{"compound": "NbRh", "space_group": "Pmma, No. 51", "system": "under +1.5% shear between [010] and [100]", "method": "r2SCAN", "calculated bandgap energy [eV]": 0.00, "experiment": "unstrained NbRh (B19, Pmma): band gap 0 eV (a metal, no gap)"}